DFT results

Compound & Space group & Case & Theory & Remark & Result \\
\hline
KBS2 & R-3c & (11-20) surface, 7.8 Å film & HSE & - & electron affinity 0.8 eV \\
TiSn2PtSe8 & P2/m & neutral Se vacancy (next to 1 Sn and 2 Ti), 24-atom cell & r²SCAN+rVV10 & - & density of states within about 0.4 eV of the Fermi level 0.168 states/eV per atom \\
La$_{5}$Ag$_{4}$Cu(101) surface & P4/mmm & 10.8 Å slab & r²SCAN & - & density of states within about 0.2 eV of the Fermi level 0.782 states/eV per atom \\
MnCoP6 & C2/m & neutral Co-on-Mn antisite, 32-atom cell & r²SCAN & - & density of states within about 0.4 eV of the Fermi level 0.208 states/eV per atom; spin polarisation near the Fermi level -86.51 %; net spin moment of the cell 5.782 μB; largest spin moment on one atom 2.185 μB \\
Y$_{2}$Fe$_{2}$CSn$_{2}$(010) surface & C2/m & 6.1 Å slab & r²SCAN & - & density of states within about 0.2 eV of the Fermi level 0.467 states/eV per atom; spin polarisation near the Fermi level 21.77 %; largest spin moment on one atom 2.776 μB \\
FeZn$_{2}$(001) surface & I4$_{1}$/amd & 10.9 Å slab & GGA-PBEsol & - & surface energy 2.0 J/m² \\
FePtPdNi$_{5}$ & P4/mmm & Al-for-Ni substitution ($\mathrm{Al_{Ni}}$) (next to 4 Fe and 8 Ni), site fraction 1/20 & r²SCAN & - & density of states within about 0.4 eV of the Fermi level 0.865 states/eV per atom; spin polarisation near the Fermi level -55.54 %; net spin moment of the cell 26.95 μB; largest spin moment on one atom 3.159 μB \\
PtNi$_{5}$(110) surface & P4/mmm & 10.9 Å slab & r²SCAN & - & density of states within about 0.2 eV of the Fermi level 1.178 states/eV per atom; spin polarisation near the Fermi level -75.14 %; largest spin moment on one atom 0.977 μB \\
SiTe & P$\bar{3}$m1 & free-standing 2D crystal, thickness 1 layer & PET-MAD-S 1.6 (machine-learned potential) & doubtful: it includes the strain energy of another functional's geometry & formation energy 0.0 eV per atom \\
NbRhPt3 & Cmcm & - & PET-OMat-S (machine-learned potential) & - & volume 16 Å³ per atom \\
ScCo$_{4}$Sn$_{2}$Ge$_{4}$(001) surface & I$\bar{4}$2m & 12.4 Å slab & HSE & - & work function 4.8 eV \\
ZrPtIn$_{5}$ & P4/mmm & Al-for-In substitution ($\mathrm{Al_{In}}$) (11-fold site), site fraction 1/20 & HSE & - & substitution energy -0.3 eV \\
SrMgAuAg(11$\bar{2}$0) surface & R3m & 7.0 Å slab & r²SCAN & - & calculated band gap 0.0 eV \\
Zn4Hg4SeSTe6 & Cm & - & GGA-PBEsol & - & volume 29 Å³ per atom \\
WRu$_{2}$Ga & P4/mmm & - & PET-OMAD-S (machine-learned potential) & - & volume 14 Å³ per atom \\
Ga$_{4}$N$_{3}$P & I$\bar{4}$2m & C-for-N substitution ($\mathrm{C_{N}}$) (site 2 of 2), dopant: C, 8.33% & HSE & doubtful: the cells may be in different spin or electronic states, so their differences needn't come from the stated change & calculated widest gap near the Fermi level 0.284 eV \\